formula & space group & case & theory & remark & result \\
\hline
In$_{5}$GaP$_{5}$As & Pmm2 & neutral indium vacancy (VIn) (site 5 of 5), 24-atom cell & HSE06 & - & calculated largest spacing between adjacent energy levels near the Fermi level 0.696 eV; calculated highest occupied to lowest unoccupied eigenvalue gap 0.000 eV \\
BaPt$_{4}$In$_{6}$ & I$\bar{4}$2m & (001) slab, 5.0 Å film & r2SCAN+SOC & - & work function Φ 4.15 eV \\
IrGeSe & P2$_{1}$ & (100) slab, 11.2 Å film & HSE12s & - & calculated minimum direct band gap 0.439 eV \\
La3Bi2S & P-3m1 & P substituting for S, 1 in 4 & r2SCAN+SOC & - & near-Fermi-level density of states (DOS, window half-width ≈ 0.4 eV) 0.344 states/eV per atom \\
SnAg2BeTe2S2 & C2 & - & PET-OMat-S (machine-learned potential) & - & v$_{t}$ (polycrystal) 1.694 km s⁻¹; Debye temperature from elastic constants 191.2 K \\
ScS & P63/mmc & Ti substituting for Sc, 1 in 18 & r2SCAN & - & near-Fermi-level density of states (DOS, window half-width ≈ 0.4 eV) 0.542 states/eV per atom; spin polarization near E$_{F}$ -0.66 %; total spin magnetic moment of the cell 1.203 μ_B; largest local magnetic moment (spin contribution) 1.101 μ_B \\
MgYbGa$_{4}$ & P$\bar{6}$m2 & (11$\bar{2}$0) slab, 8.7 Å film & PBEsol & - & work function Φ 4.04 eV \\
Co$_{2}$Pt & Pnma & - & PBEsol & - & cell volume per atom 12.2 Å3/atom \\
Cs$_{3}$RbNa$_{2}$As$_{2}$ & P3m1 & (11$\bar{2}$0) slab, 8.1 Å film & WC & doubtful: it includes the strain energy of another functional's geometry & γ$_{surf}$ 0.36 J m-2 \\
Pb$_{4}$CdSTe$_{4}$ & R$\bar{3}$m & (11$\bar{2}$0) slab, 6.6 Å film & r2SCAN & - & electron affinity χ 4.28 eV \\
Pd$_{6}$Se$_{7}$Cl & Pm & close pair & r2SCAN & - & near-Fermi-level density of states (DOS, window half-width ≈ 0.4 eV) 0.560 states/eV per atom; defect–defect interaction energy (negative if attractive) 0.074 eV \\
VPd$_{2}$Ag & P4/mmm & - & PBEsol & - & near-Fermi-level density of states (DOS, window half-width ≈ 0.2 eV) 0.927 states/eV per atom; mean Fermi velocity ⟨v$_{F}$⟩ 3.405 10⁵ m/s; VRH shear modulus G 67.57 GPa; E$_{VRH}$ 180.0 GPa; elastic constant C$_{11}$ 301.6 GPa; elastic constant C$_{12}$ 95.50 GPa \\
Ga$_{3}$NP$_{2}$ & Imm2 & (010) slab, 21.9 Å film & PET-OMAD-S (machine-learned potential) & - & γ$_{surf}$ 0.87 J m-2 \\
LaPtSi & Fdd2 & - & MACE-MPA-0 (machine-learned potential) & - & cell volume per atom 22.6 Å3/atom \\
RbBrF2 & P63/mmc & - & DD-r2SCANH & - & calculated largest spacing between adjacent energy levels near the Fermi level 7.494 eV; calculated highest occupied to lowest unoccupied eigenvalue gap 7.494 eV \\
KSrSb & P6$_{3}$/mmc & (11$\bar{2}$0) slab, 11.5 Å film & HISS & - & electron affinity χ 2.30 eV \\